Q: What does sX-LDA give for the (11-20) surface of BiSrBaAt (space group R3m, no. 160) (7.5 Å film)?
A: The ionization energy is 3.5 eV.

Q: What does SOGGA give for the (110) surface of Ga2CuAuLa (space group P4/nmm, no. 129) (8.7 Å film) (remark: doubtful: it includes the strain energy of another functional's geometry)?
A: The surface energy is 1.3 J/m2.

Task: estimate the MACE-MPA-0+D3(BJ) (machine-learned potential) result for ordered Mg0.25Zn0.25Cd0.25Hg0.25Te (space group I-4, no. 82).
Answer: shear modulus (Hill average) 13.45 GPa, Young's modulus (Hill average) 36.52 GPa, elastic constant C11 51.77 GPa, elastic constant C12 37.09 GPa, elastic constant C13 38.03 GPa and elastic constant C33 53.66 GPa

Task: estimate the DFT-HSE06 result for a neutral selenium self-interstitial in Cd7S5Se2 (space group I-4m2, no. 119) (28-atom cell).
Answer: computed widest gap near the Fermi level 1.572 eV and computed gap between filled and empty levels 1.572 eV

Q: What does N12 give for zinc substituting for bismuth (site 2 of 2) in GeBi4Se7 (space group P-3m1, no. 164) (1 in 12) (remark: doubtful: it includes the strain energy of another functional's geometry)?
A: The substitution energy is 0.7 eV.

Task: estimate the PBEsol+DMFT result for Nb2Ta5C7 (space group R-3m, no. 166).
Answer: largest lasting moment of a d shell in the paramagnet 0.000 μB and largest instantaneous moment of a d shell 1.656 μB

Q: What does optB86b-vdW give for bismuth substituting for silicon in RhLaMgSi2 (space group I-4m2, no. 119) (1 in 10)?
A: The density of states within about 0.4 eV of the Fermi level is 0.454 states/eV per atom.

Q: What does DFT-PBEsol give for Ni substituting for Ta in ferroelectric LiTaO3 (space group R3c) (1 in 8)?
A: The computed widest gap near the Fermi level is 1.892 eV and the computed gap between filled and empty levels is 0.000 eV.
In the lab, undoped LiTaO3 (R3c) shows a band gap of 4.6 eV.